Simulation summary

Within r²SCAN, Chevrel-type NaMo₆S₈ is found to have a √⟨v_F²⟩ of 2.09 10⁵ m/s and a maximum-to-minimum plasma frequency ratio of 1.26.
IrBe2Zn (space group Fm-3m) was studied in r²SCAN, where its √⟨v_F²⟩ equals 9.77 10⁵ m/s.
Within r²SCAN, NiAs-type RhBi (space group P6₃/mmc) is found to have a √⟨v_F²⟩ of 7.40 10⁵ m/s and an intermediate-to-minimum plasma frequency ratio of 1.2.
Within r²SCAN, Y2Ru2Te (space group R-3m) is found to have a √⟨v_F²⟩ of 3.78 10⁵ m/s and an intermediate-to-minimum plasma frequency ratio of 2.2.
tetragonal V₃Fe₃H (space group P4/mmm) was studied in r²SCAN, where its √⟨v_F²⟩ equals 3.72 10⁵ m/s and its majority-spin plasma frequency squared minus minority-spin plasma frequency squared equals -0.7 eV².
Within r²SCAN, tetragonal CsRh₂Cd₄ (space group P4/mmm) is found to have a √⟨v_F²⟩ of 5.22 10⁵ m/s and an intermediate-to-minimum plasma frequency ratio of 1.7.
orthorhombic TiNi₂Cu (space group Pmmn) was studied in r²SCAN, where its √⟨v_F²⟩ equals 3.97 10⁵ m/s.
Y5Si3 (space group P63/mcm) was studied in r²SCAN, where its √⟨v_F²⟩ equals 2.28 10⁵ m/s.
TiFeGe (space group F-43m) was studied in r²SCAN, where its √⟨v_F²⟩ equals 2.37 10⁵ m/s and its majority-spin plasma frequency squared minus minority-spin plasma frequency squared equals 0.0 eV².